Computed values

Calculations on a C atom (in C6H20AlN3; bonded to 3 H and N; C-N 1.45 Å; one of 2 alike) of reacted Al(NMe2)3 (turned into C6H20AlN3 (with H2 from the slab, on O)) on amorphous SiO2 with 4.1 OH per nm² (coverage 0.69 per nm²) with r2SCAN on r2SCAN+rVV10 geometries (remark: one small patch, and a learned potential made the glass; the surface is metastable, as it has a lower form; other products may be lower) yield a Bader charge of C (ground state) of 0.34 e, a Bader charge of C (with the core hole, counting its charge) of -0.74 e, an adsorbate's gain of Bader electrons with the core hole (which overstates the charge transfer) of 0.05 and a range of the initial-state C 1s shifts over the like atoms (highest less lowest) of 0.37 eV.